Simulation summary

[PET-OMat-S (machine-learned potential)] Mo3TaN4 (P-3m1, trigonal), neutral antisite Mo on the Ta sublattice (Mo_Ta), 32-site supercell, all Δμ = 0 relative to the elemental phases: defect formation enthalpy ΔHf = 0.75 eV
[r2SCAN+D4] Al2Zn(10-10) (P-3m1, trigonal), 9.7-Å-thick slab: WF = 4.18 eV
[r2SCAN meta-GGA] NiSi(010) (Pmmn, orthorhombic), 9.8-Å-thick slab: WF = 4.99 eV [measured: NiSi (Pnma): work function = 4.82 eV]
[DFT (PBE)] ordered Sn0.5Ge0.25Si0.25 (Pmm2, orthorhombic): formation energy per atom = 0.12 eV atom⁻¹
[DFT (PBEsol)] Zr4HfC2N3 (Cm, monoclinic): lattice constant a = 5.632 Å, unit-cell parameter b = 3.248 Å, c = 13.36 Å
[DFT (PBEsol)] NbSiC2(11-20) (R3m, rhombohedral), 4.8-Å-thick slab: WF = 4.34 eV
[HSE06 hybrid DFT] InSb(110), 11.4-Å-thick slab: IP = 4.89 eV [measured: ionisation energy = 4.84 eV (single crystal, (110) face, 1x1 surface)]
[DFT (PBEsol)] β-brass (ZnCu), (110) surface, 6.2-Å-thick slab: surface formation energy = 1.36 J/m2
[DFT (PBE)] CoPt3Si4 (Cmc2_1, orthorhombic): formation energy per atom = -0.62 eV atom⁻¹
[DFT (PBE)] ordered WTe0.25Se1.75, atomically thin sheet (remark: doubtful: it includes the strain energy of another functional's geometry): mixing energy relative to isostructural WTe2 and WSe2 sheets = -2.873 meV/atom
[DFT (PBE)] NbHfO4(010) (Pmmn, orthorhombic), 3.6-Å-thick slab: WF = 3.43 eV
[PBE+D3(BJ)] SbVSe4 (P-6m2), Cl substituting for Se (next to 3 Sb), 25% Cl: lattice constant a = 3.498 Å, c = 12.76 Å, average bond length at the dopant site (3 nearest neighbors) = 2.877 Å, ΔV_atom/V_atom = 1.107 %
[r2SCAN meta-GGA] SnInSr (P6_3/mmc, hexagonal), Hg substitutional on In (Hg_In), doped with 25% mercury: lattice constant a = 4.805 Å, c = 18.88 Å, average bond length at the dopant site (7 nearest neighbors) = 3.161 Å, ΔV_atom/V_atom = -0.645 %
[r2SCAN meta-GGA] Mo4Te3SSe4, atomically thin sheet (remark: doubtful): IP = 5.16 eV
[DFT-LDA] PtTaAs2Br2 (Pm, monoclinic), atomically thin sheet, 1 monolayer (remark: doubtful): WF = 5.18 eV
[optB86b-vdW] Nb(001), 16.5-Å-thick slab: WF = 3.79 eV [measured: work function = 4.02 eV (bcc, single crystal, (001) face)]